First-principles data

formula, space group, system, theory, remark, result
amorphous In-Zn oxide (In:Zn = 2:1), -, "In atom (bonded to 6 O; 3.80 Å from the defect) (the higher in coupling of 2 such) at an O vacancy holding one H (charge +1; as H on metal; the missing O was bonded to 3 In; nearest metals In at 2.0 Å, In at 2.3 Å, In at 3.4 Å, In at 3.6 Å and In at 3.8 Å)", r²SCAN, "such values missed their lab check, which had only other elements; a learned potential made the glass", ¹¹⁵In quadrupole coupling C_Q (eQV_zz/h) -118 MHz; EFG asymmetry parameter η 0.43
the gas-phase oxidative addition RhCl3 + CH4 → RhH(CH3)Cl3, -, -, ωB97X-D3(BJ), -, "C–H bond length (reacting bond, second reactant) 1.10 angstrom; second-reactant Mayer bond order for the C–H bond that undergoes reaction 1.00; Hirshfeld charge on C in the second reactant -0.17 e"
β-Si3N4, "P63/m, hexagonal", "carbon substitutional on silicon, spin magnetic moments of 0 and 1 μB in charge states -2 and -3, respectively", DD-r2SCAN, "one charge is never the lowest (negative U); one vibration describes it poorly; the carrier changes its orbital on the way; from an extrapolated curve; such barriers missed their lab check, and real ones can be far lower", classical electron capture barrier at charge -2 from the configuration coordinate diagram 0.76 eV; Marcus barrier height for electron trapping at the defect with charge -2 0.19 eV
gaseous LaH(OiPr)2, -, name: hydridodiisopropoxolanthanum, B2GP-PLYP-D3(BJ)//ωB97X-D3(BJ), not checked against measurements, vertical IE 7.96 eV; first adiabatic ionization energy (cation relaxes to a rearranged structure) 6.61 eV; E(neutral) − E(anion) with both at the neutral equilibrium geometry 0.47 eV; EA_adiab 0.55 eV; vertical electron detachment energy of the anion 0.65 eV
CH2CCHC adsorbed on Al/Cu-terminated θ-CuAl2 (101) slab, -, -, rev-vdW-DF2, this method missed its lab check, "E_f (vs. CH4(g), H2(g)) 5.53 eV"
Hf0.75Zr0.25O2:Gd (12.5 cat%) in the monoclinic P21/c phase with compensating V_O on 3.12% of sites, -, "zero pressure, one Hf21Zr7Gd4O62 SQS", r2SCAN+rVV10, -, "Z*(Gd), mean 3.97 e; Z*(Hf), mean 5.11 e; Z*(Zr), mean 5.14 e; Z*(O), mean -2.57 e"
V2N, "P-31m, trigonal", rhenium interstitial defect, r²SCAN, not checked against measurements, E_sol(Re) vs. bulk Re 6.09 eV
cyclo[C(CHC)CCHCHCH]* on Al-terminated Ni2Al3(10-11), -, -, rev-vdW-DF2, this method missed its lab check, "E_f (vs. CH4(g), H2(g)) 7.39 eV"
m-HfO2, -, "indium-tantalum pair (In_{Hf}–Ta_{Hf}), charge -1, spin 1/2, about C1 symmetry, nucleus: Hf with 7 O at 2.04 to 2.24 Å, 3.41 Å from the atom with the most spin", HSE, hardly checked against measurements for such a metal; the isotropic part lacks core polarization, smallest-magnitude principal value of the ¹⁷⁷Hf hyperfine tensor 22.4 MHz; intermediate-magnitude principal value of the ¹⁷⁷Hf hyperfine tensor 23.6 MHz; ¹⁷⁷Hf HFC principal value A_ii (greatest in magnitude) 24.1 MHz
zinc-blende GaP, "F-43m, cubic", "tellurium-vacancy pair (Te_{P}–v_{Ga}), charge -1, spin 1/2, about Cs symmetry, nucleus: Te with 3 Ga at 2.60 to 2.63 Å, part of the defect, 3.59 Å from the atom with the most spin", r2SCAN on HSE06 geometries, -, net unpaired spin inside the atomic Voronoi polyhedron 0.013 electrons
monoclinic ZrO2, "P21/c, monoclinic", "fluorine-fluorine pair (F_{O}–F_{O}), charge +1, spin 1/2, on the O site with 3 Zr at a mean 2.09 Å and the O site with 3 Zr at a mean 2.09 Å, about C1 symmetry, nucleus: O with 4 Zr at 2.13 to 2.30 Å, 2.13 Å from the atom with the most spin", PBEsol on HSE06 geometries, -, Fermi contact hyperfine coupling a_iso of ¹⁷O 1.98 MHz; anisotropic part b of the ¹⁷O hyperfine interaction (A∥ = a_iso + 2b) -6.30 MHz; ¹⁷O quadrupole coupling constant 0.45 MHz; net unpaired spin inside the atomic Voronoi polyhedron 0.071 electrons
"In-Ga-Zn oxide (amorphous, 1:4:1 metal atomic ratio)", -, "Ga atom (bonded to 4 O; 3.20 Å from the defect) at interstitial H (charge -1; as a hydroxyl; nearest metals Ga at 2.3 Å, Ga at 2.4 Å, Ga at 2.6 Å, Ga at 2.7 Å and Ga at 2.8 Å)", r²SCAN, "such values missed their lab check; a learned potential made the glass; metals trap two of the electrons, and in HSE06 such forms are almost never as stable as charge +1; includes a lasting rearrangement of the glass", NQCC C_Q for Ga-71 20.4 MHz; EFG asymmetry parameter η 0.75
NbSi2, "P6222, hexagonal", "C40 structure, (0001)[01-10] shear, all other stress components relaxed", RPBE, -, Cauchy shear stress at 19.2% shear strain 20.2 GPa; Cauchy shear stress at 20.1% shear strain 20.3 GPa; Cauchy shear stress at 21% shear strain 20.2 GPa; Cauchy shear stress at 24.5% shear strain 17.1 GPa
cubic BN (F-43m) doped with Ge on 1.56% of the N sites (1.3×10²¹ cm⁻³), -, "periodic impurity array (q = 0), undoped r2SCAN latt. params., site sym. 3m, w/o SOC", HSE06 on r2SCAN geometries, "not checked against measurements; another form is close in energy, and other methods may prefer it", computed mean energy of the second-lowest minority-spin Ge p level in the gap (above the valence band edge) 3.54 eV; computed bottom of the second-lowest minority-spin Ge p level in the gap (above the valence band edge) 3.26 eV; computed top of the second-lowest minority-spin Ge p level in the gap (above the valence band edge) 3.78 eV; filling of the second-lowest minority-spin Ge p level in the gap 0.0 %; share on Ge of the second-lowest minority-spin Ge p level in the gap 36 %
wurtzite GaN, P63mc, "In on Ga's site next to Mn on Ga's site, charge +2, spin 1, about C1 symmetry, nucleus: Mn with 4 N at 1.78 to 1.82 Å, part of the defect and with the most spin", DD-PBE0 on HSE06 geometries, "transition-metal guests' couplings missed their lab check; the orbital term is left out, and may be large", A_iso(⁵⁵Mn) -77.7 MHz; axial hyperfine constant b(⁵⁵Mn) (A∥ = A_iso + 2b) 2.16 MHz
galena (PbS), Fm-3m, Ag on Pb's site, r2SCAN+rVV10, -, silver Bader net charge at a total defect charge of -1 0.42 e
surface reaction SiH2I2(a) → SiHI2(a) + H(a) on the Si termination of TaSi2(10-12) in the presence of 11.8 preadsorbed Si atoms per nm², -, supercell area of 1.53 nm², harmonic transition-state theory on optB88-vdW//rev-vdW-DF2, the same calculation in rev-vdW-DF2 missed its lab check on clean surfaces' barriers, "log10(k_1/s⁻¹), forward step, T = 200 °C 7.5; log10(k_1/s⁻¹), forward step, T = 300 °C 8.3; log10(k_1/s⁻¹), forward step, T = 400 °C 8.9; log10(k_rev/s⁻¹) at 300 °C, per site at unit coverages -1.0; common logarithm of the reaction probability per molecule striking the surface from the gas at 300 °C -1.8"
C, Fd-3m, "Y on C's site, net spin 0 μB at charge +1 and 1 μB at charge 0", HISS, the spin is unsure; may be a broken-symmetry spin state; this method missed its lab check, (+1/0) thermodynamic transition level above the valence band edge 1.62 eV; donor ionization energy (+1/0) 4.39 eV
bare Pt(111) surface, -, "ordered monolayer of the amine C4H11N (R-NH2 → RNH2*, R = butyl), molecules packed at 3.75 per nm², 1 to a cell", BEEF-vdW on rev-vdW-DF2 geometries, this kind of calculation missed its lab check; such changes were mostly too negative, WF shift vs. uncoated substrate -3.07 eV
diamond-cubic Ge, "Fd-3m, cubic", "cadmium substitutional, at the measured lattice, charge 0, spin 1, about C3v symmetry, nucleus: Ge with 4 Ge at 2.41 to 2.45 Å, 2.41 Å from the atom with the most spin, mean of 3 alike", HSE, probably depends on the cell's size; sensitive to the k-mesh, net unpaired spin inside the atomic Voronoi polyhedron 0.010 electrons; site-projected net spin of s character (PAW sphere) -0.001 electrons; p contribution to the site's PAW-sphere spin magnetisation 0.004 electrons; d contribution to the site's PAW-sphere spin magnetisation 0.002 electrons
diamond cubic Si, Fd-3m, "B on Si's site next to interstitial Cr, charge +1, Cs but nearly C3v symmetry, local vibrational mode: the highest of 2", r²SCAN, a nearby empty level may soften the modes too much, mode frequency (harmonic) 652 cm-1; harmonic frequency calculated in the 64-atom host supercell with one k-point 648 cm-1; harmonic LVM frequency for ¹⁰B instead of ¹¹B at the defect B site 680 cm-1; harmonic frequency with one ²⁸Si atom 2.08 Å from the defect's B replaced by ³⁰Si 650 cm-1
amorphous Ga-Zn oxide (Ga:Zn = 5:1), -, "O atom (of a hydroxyl; neighbours Ga at 1.96 Å (which has 5 O), Ga at 1.97 Å (5 O); H at 0.974 Å; 0.97 Å from the defect) at interstitial H (charge -1; as a hydroxyl; nearest metals Ga at 2.4 Å, Ga at 2.5 Å, Ga at 2.5 Å, Ga at 2.7 Å and Ga at 2.9 Å)", r2SCAN ΔSCF, "a learned potential made the glass; metals trap two of the electrons; includes a lasting rearrangement of the glass; without the cell's charged background, about 0.2 eV higher per unit of positive charge", ΔE_B(O 1s) with respect to the pristine-film O average 0.93 eV
α-quartz GeO2, "P3121, trigonal", "oxygen divacancy (v_{O}–v_{O}), q = +2", r²SCAN, the vacancy's electrons may be shared out unevenly, atoms-in-molecules (AIM) charge of one germanium atom 0.9 Å from the defect's center 1.38 e; O Bader charge averaged over 2 atoms located 2.4 Å from the center of the defect -1.25 e; O Bader charge averaged over 2 atoms located 3.0 Å from the center of the defect -1.26 e; atoms-in-molecules (AIM) charge of one oxygen atom 3.8 Å from the defect's center -1.25 e; O Bader charge averaged over 2 atoms located 3.9 Å from the center of the defect -1.23 e; atoms-in-molecules (AIM) charge of one germanium atom 4.3 Å from the defect's center 2.49 e
B1 MgO, -, "titanium substitutional on magnesium, charge 0, spin 1, about C2h symmetry, nucleus: O with 5 Mg at 2.03 to 2.10 Å and 1 Ti at 2.19 Å, 2.19 Å from the atom with the most spin, mean of 2 alike", r2SCAN on HSE06 geometries, -, ¹⁷O quadrupole coupling constant -0.20 MHz; net unpaired spin inside the atomic Voronoi polyhedron 0.059 electrons